Within r2SCAN meta-GGA, B₃KO₉Zn₄ (No. 13) is found to have an E_coh of 5.09 eV/atom.

Ba5In4Te4S7 (Imm2) was studied in r2SCAN meta-GGA, where its E_coh equals 4.04 eV/atom.

Within diffusion Monte Carlo, Br₂Mg (No. 164) (on the r2SCAN+rVV10 structure) is found to have an E_coh of 3.20 eV/atom. Measurements on it find a cohesive energy of 3.222 eV per atom.

Tl-2212 (Ba₂CaCu₂O₈Tl₂) was studied in r2SCAN meta-GGA, where its E_coh equals 4.43 eV/atom.

Within r2SCAN meta-GGA, C40 CrSi₂ (No. 180) is found to have an E_coh of 4.52 eV/atom.

β-Cs₂O₄S (on the r2SCAN structure) was studied in diffusion Monte Carlo, where its E_coh equals 4.24 eV/atom.

Within r2SCAN meta-GGA, monoclinic CuO is found to have an E_coh of 4.13 eV/atom. Experimentally, CuO (C2/c) has a cohesive energy of 741 kJ/mol (heats of formation).

Within r2SCAN meta-GGA, B2 AgY is found to have an E_coh of 3.82 eV/atom.

In₄P₆S₁₈ (No. 14) was studied in r2SCAN+rVV10, where its E_coh equals 3.61 eV/atom.

Within r2SCAN+rVV10, Zr5Pb3 (P63/mcm) is found to have an E_coh of 5.30 eV/atom.

Within RPA, Cr₂N (No. 162) (on the r2SCAN structure) is found to have an E_coh of 4.38 eV/atom. As measured, Cr2N (P-31m) has a cohesive energy of 4.78 eV per atom (hexagonal, atomization enthalpy at 298 K, thermochemical cycle).

Within r2SCAN+rVV10, CePO4 (P21/c) is found to have an E_coh of 6.50 eV/atom.